First-principles data

Crystal	Space group	System	Theory	Remark	Result
SnGeSSe3	P21/m	-	rev-vdW-DF2	-	atomic volume 23.9 Å³ per atom
Co<sub>3</sub>NiCu<sub>2</sub>	P4mm	-	EAM (force field)	-	atomic volume 11.3 Å³ per atom
Mn<sub>2</sub>Ag<sub>2</sub>AsS<sub>6</sub>	C2/m	spins alternating (001) planes	HSE	-	theoretical band gap E<sub>g</sub> 0.00 eV
manganese perrhenate (MnRe<sub>2</sub>O<sub>8</sub>)	P-3m1	+1% biaxial strain in the (0001) plane	OFR2	not the ground state	largest local magnetic moment (spin contribution) 4.407 μB
Mg2AlSbN4	Pmn21	-0.75% uniaxial strain along [001]	GGA-PBEsol	-	effective mass of electrons 0.22 m₀
HfZrTiTe<sub>6</sub>	Cm	-	mBEEF	doubtful: it includes the strain energy of another functional's geometry	formation energy per atom -0.85 eV per atom
AgCu2In5	Cm	-1.6% biaxial strain in the (001) plane	GGA-PBEsol	-	theoretical band gap E<sub>g</sub> 0.00 eV
zinc-blende cobalt mononitride	-	-	LDA	-	DOS within ~0.2 eV of E<sub>F</sub> 0.694 states/eV per atom; mean magnitude of the group velocity on the Fermi surface 5.118 10⁵ m/s
RhNi3Cu4	I4/mmm	at 20 GPa	PBEsol+DMFT	-	largest screened d-shell local moment in the paramagnetic phase 0.305 μB; max. instantaneous d moment 1.124 μB; quasiparticle mass renormalisation 1.702
HfCuGa	Pnma	-	GGA-PBEsol	-	atomic volume 15.6 Å³ per atom
W4Ni	I4/m	-	r²SCAN	doubtful: the average over energy may be far from the value at the Fermi level itself, and can even change the other way	DOS within ~0.2 eV of E<sub>F</sub> 0.787 states/eV per atom
CsKNa<sub>2</sub>Mg<sub>4</sub>Bi<sub>4</sub>	I4mm	-	GGA-PBEsol	doubtful: the gap is so narrow that the bands may be inverted	orientationally averaged effective hole mass (harmonic average) 0.414 m₀
Cd<sub>3</sub>Hg<sub>2</sub>SSe<sub>4</sub>	R3m	+2% uniaxial strain along [0001]	PET-MAD-S 1.6 (machine-learned potential)	-	atomic volume 28.7 Å³ per atom
FeSi2	Cmce	at 4 GPa	OFR2	-	effective mass of electrons 5.81 m₀
Ti<sub>2</sub>WB<sub>2</sub>	P4/mbm	-	r²SCAN	-	wavenumber of the lowest-lying optical phonon at the Brillouin zone centre (negative if imaginary) 149.1 cm-1
AsSCl	P-1	-	rVV10	-	incompressibility 16 GPa
CoCu<sub>6</sub>Al<sub>7</sub>	P2/m	-	BEEF-vdW	-	formation energy per atom -0.23 eV per atom
C<sub>4</sub>Cl<sub>6</sub>Ge<sub>2</sub>O<sub>4</sub>Ru	P2<sub>1</sub>/c	at 1 GPa	rVV10	-	theoretical band gap E<sub>g</sub> 2.84 eV
MnAu<sub>2</sub>Sn	Fm-3m	+1.5% uniaxial strain along [111]	LDA	-	net spin moment 1.01 μB per atom
Cd<sub>5</sub>Hg<sub>2</sub>STe<sub>6</sub>	Cm	+2.4% biaxial strain in the (001) plane, other dimensions held	GGA-PBEsol	-	average in-plane normal stress (+ tensile, − compressive) 2.102 GPa
manganese mononitride (MnN)	I4/mmm	+2% biaxial strain in the (100) plane	r²SCAN	-	net spin moment 0.00 μB per atom
In<sub>2</sub>Al<sub>3</sub>AsP<sub>4</sub>	R3m	-	SCAN+rVV10	-	theoretical lowest direct bandgap 1.513 eV
BaLa2Ir	R-3m	-	PET-OMat-S (machine-learned potential)	-	atomic volume 41.1 Å³ per atom
Ga<sub>4</sub>AlInN<sub>6</sub>	Cmmm	-0.8% uniaxial strain along [001]	r²SCAN	-	total energy per atom referenced to zero strain 0.488 meV atom⁻¹; uniaxial stress (tension positive) -2.014 GPa